Computed values

When As1 Cd1 P1 (C2, no. 5) is calculated with r2SCAN, the average DOS within approximately ±0.2 eV of the Fermi level is 0.293 states/eV per atom.
We ran PBEsol on Pb2TiTaO6 (P4/mmm) and found that its average DOS within approximately ±0.2 eV of the Fermi level is 0.297 states/eV per atom.
When CdSnS (P3m1) (+2.4% biaxial strain in the (0001) plane, other dimensions held) is calculated with PBEsol+D3(BJ), the average DOS within approximately ±0.2 eV of the Fermi level is 0.318 states/eV per atom and the mean magnitude of the group velocity on the Fermi surface is 6.566 10⁵ m/s.
We ran TASK on VTiNbS6 (vanadium titanium niobium sulfide) (R3, no. 146) (constrained to the VHfNbS6 lattice) and found that its average DOS within approximately ±0.2 eV of the Fermi level is 0.359 states/eV per atom, its DOS spin polarization near EF is 99.93 % and its maximum local spin moment is 1.805 μB.
When the Sr-Rh-Ag compound Sr4RhAg3 (R-3m, no. 166) is calculated with PBEsol+SOC, the average DOS within approximately ±0.2 eV of the Fermi level is 0.539 states/eV per atom.
When Sc4Te3Se (Cmmm) (+2.4% uniaxial strain along [100]) is calculated with LDA, the average DOS within approximately ±0.2 eV of the Fermi level is 0.654 states/eV per atom.
We ran MS1 on Pt2Si3 (platinum silicide) (P63/mmc, no. 194) (+3% biaxial (10-10) strain at constant perpendicular cell length) and found that its average DOS within approximately ±0.2 eV of the Fermi level is 0.308 states/eV per atom, its strain energy Es is 35.04 meV per atom and its half-trace of the in-plane stress tensor (compression negative) is 10.97 GPa.
We ran PBEsol on the Co-Pt compound Co2Pt7 (P-31m, no. 162) and found that its average DOS within approximately ±0.2 eV of the Fermi level is 1.127 states/eV per atom, its DOS spin polarization near EF is -37.97 %, its maximum local spin moment is 2.027 μB and its local orbital moment on the most magnetic species is 0.043 μB.
We ran r2SCAN on MgLaAgSi2 (I-4m2) and found that its average DOS within approximately ±0.2 eV of the Fermi level is 0.417 states/eV per atom.
We ran optPBE-vdW on the Au-Ag compound AuAg4 (Immm, no. 71) and found that its average DOS within approximately ±0.2 eV of the Fermi level is 0.264 states/eV per atom.
We ran r2SCAN on In2AlTe4 (indium aluminum telluride) (I-4, no. 82) and found that its average DOS within approximately ±0.2 eV of the Fermi level is 0.332 states/eV per atom.
When CsCl-type InSe is calculated with SCAN, the average DOS within approximately ±0.2 eV of the Fermi level is 0.328 states/eV per atom and the mean magnitude of the group velocity on the Fermi surface is 8.744 10⁵ m/s.